r²SCAN+U predicts that K2Fe(SeO4)2·2H2O (P-1) has a mean atomic volume of 12.6 Å³ per atom.
DFT (r2SCAN) gives KLa(NH2)4 (C2/c, monoclinic) a mean atomic volume of 12.1 Å³ per atom.
DFT (r2SCAN) gives NiPtCu (I4mm, tetragonal) a mean atomic volume of 12.6 Å³ per atom.
DFT (r2SCAN) predicts that TiFeRuRh (F-43m) has a mean atomic volume of 13.9 Å³ per atom.
DFT (r2SCAN) predicts that Mg2ScNb3N6 (C2/m, monoclinic) has a mean atomic volume of 10.6 Å³ per atom.
DFT (r2SCAN) gives Cu2MgO4 (Imma) a mean atomic volume of 9.9 Å³ per atom.
DFT (r2SCAN) predicts that Ca3Ni2Si3 (Cmcm, orthorhombic) has a mean atomic volume of 19.4 Å³ per atom.
r²SCAN+U predicts that Ba12V4O19 (C2/m, monoclinic) has a mean atomic volume of 17.9 Å³ per atom.
DFT (r2SCAN) predicts that ScCo3Zn9 (C2/m, monoclinic) has a mean atomic volume of 13.8 Å³ per atom.
DFT (r2SCAN) gives Mg6IrPt2 (P-3m1, trigonal) a mean atomic volume of 16.8 Å³ per atom.
DFT (r2SCAN) gives Ba8RhPt2In (P2/m) a mean atomic volume of 46.5 Å³ per atom.
DFT (r2SCAN) gives CsLaGe2O6 (C2/c, monoclinic) a mean atomic volume of 16.7 Å³ per atom.
r²SCAN+rVV10 predicts that Tl2ReO2F4 (C2/m, monoclinic) has a mean atomic volume of 15.9 Å³ per atom.
DFT (r2SCAN) gives MgNiPdZn (F-43m, cubic) a mean atomic volume of 13.6 Å³ per atom.
r²SCAN+U predicts that LiNiRhO4 (Imma, orthorhombic) has a mean atomic volume of 10.3 Å³ per atom.
r²SCAN+U predicts that Co2P3O10 (C2/c, monoclinic) has a mean atomic volume of 15.1 Å³ per atom.
DFT (r2SCAN) predicts that Sc4CuGa3 (R-3m, rhombohedral) has a mean atomic volume of 18.3 Å³ per atom.
DFT (r2SCAN) gives Na21Ba14CaN6 (C2/m, monoclinic) a mean atomic volume of 40.7 Å³ per atom.
DFT (r2SCAN) gives Y6Au2Zn (Immm) a mean atomic volume of 27.0 Å³ per atom.
r²SCAN+rVV10 gives NpHAt2 (R3m, rhombohedral) a mean atomic volume of 29.9 Å³ per atom.
r²SCAN+rVV10 predicts that Li2PuI6 (P-31m) has a mean atomic volume of 35.7 Å³ per atom.
r²SCAN+rVV10 gives ordered NiTe1.5Se0.5 (C2/m, monoclinic) a mean atomic volume of 21.5 Å³ per atom.
DFT (r2SCAN) gives InRhO3 perovskite a mean atomic volume of 11.0 Å³ per atom.
DFT (r2SCAN) predicts that La4Co2Zn3 (P2/m, monoclinic) has a mean atomic volume of 23.6 Å³ per atom.